{"formula": "zinc-blende gallium phosphide", "case": "H-vacancy pair (H_i–V_Ga), charge 0, spin 1, about C3v symmetry, nucleus: P with 4 Ga at 2.36 to 2.37 Å, 3.9 Å from the atom with the most spin, mean of 3 alike", "xc": "r²SCAN on HSE06 geometries", "∫(ρ↑ − ρ↓) dV over the atom's Voronoi cell [electrons]": 0.032}
{"formula": "titanium aluminide", "sg": "P4/mmm, #123", "case": "L1₀, (001)[110] shear, other stresses relaxed", "xc": "r²SCAN", "remark": "run without spin, though a magnetic state lies lower at the highest stress", "Ti-Al bond length (most elongated bond of this type) under a shear strain of 17.5% [Å]": 3.080}